First-principles data

When VNi2Zn in P4/mmm is calculated with r²SCAN, the elastic stiffness constant C11 is 338 GPa, the elastic stiffness constant C12 is 89.1 GPa, the elastic stiffness constant C13 is 158 GPa, the elastic stiffness constant C33 is 270 GPa, the elastic stiffness constant C44 is 129 GPa and the elastic stiffness constant C66 is 45.3 GPa.
When Ca3NiIn3Sn2 in #189 is calculated with r²SCAN, the electric field gradient Vzz at Sn is -22.3 ×10²¹ V/m² and the Sn quadrupolar asymmetry parameter ηQ is 0.00.